{"formula": "anti-ThCr2Si2-type BiLa2O2", "case": "(101) slab, d_slab = 11.6 Å", "xc": "DFT-PBEsol", "vacuum work function [eV]": 1.73}
{"formula": "intermetallic LiZn", "sg": "Pm-3m", "case": "(110) slab, d_slab = 10.7 Å", "xc": "PBE+D3", "vacuum work function [eV]": 3.56}
{"formula": "GeSiW", "sg": "C2/m", "case": "(001) slab, d_slab = 6.0 Å", "xc": "DFT-PBEsol", "vacuum work function [eV]": 4.87}
{"formula": "TaMnGe4", "sg": "C2/m", "case": "(100) surface, 8.2 Å film", "xc": "DFT-PBEsol", "vacuum work function [eV]": 4.57}
{"formula": "intermetallic Co2PdNi", "sg": "Pmmm", "case": "(110) slab, d_slab = 4.2 Å", "xc": "DFT-r2SCAN", "vacuum work function [eV]": 4.96}
{"formula": "titanium oxybromide", "sg": "Pmmn", "case": "sheet, 1-layer slab", "xc": "DFT (LDA)", "vacuum work function [eV]": 5.13}
{"formula": "HfSTe", "case": "neutral vacant sulfur site (Va_S) in a sheet, 36-site supercell", "xc": "RPBE", "remark": "doubtful", "vacuum work function [eV]": 4.59}
{"formula": "intermetallic MnFeNi", "sg": "P3m1", "case": "(11-20) slab, d_slab = 4.9 Å", "xc": "DFT-PBE", "remark": "doubtful", "vacuum work function [eV]": 4.46}
{"formula": "K5Ba2Sb3 (potassium barium antimonide)", "sg": "I4/mmm", "case": "(100) slab, d_slab = 8.7 Å", "xc": "DFT-PBEsol", "vacuum work function [eV]": 2.54}
{"formula": "intermetallic Be3Ni", "sg": "I4/mmm", "case": "(100) slab, d_slab = 9.4 Å", "xc": "DFT-PBEsol", "vacuum work function [eV]": 4.75}
{"formula": "W2Mo", "sg": "Fmmm", "case": "(001) surface, 20.2 Å film", "xc": "DFT-PBEsol", "vacuum work function [eV]": 4.89}
{"formula": "intermetallic TiW2", "sg": "Cmmm", "case": "(010) slab, d_slab = 13.5 Å", "xc": "rev-vdW-DF2", "vacuum work function [eV]": 4.69}